* amorphous InGaZnO4 cooled from the melt at 3 K/ps, O atom (bonded to 2 In and 1 Ga; 3.30 Å from the defect) at an O vacancy (charge 0; the missing O was bonded to 1 In, 1 Ga and 2 Zn; nearest metals In at 1.5 Å, Ga at 1.8 Å, Zn at 2.2 Å, Zn at 2.7 Å and Ga at 3.5 Å): HSE06 on r2SCAN geometries (remark: such values missed their lab check; a learned potential made the glass; includes a lasting rearrangement of the glass) electric quadrupole coupling constant C_Q of the O-17 nucleus 3.95 MHz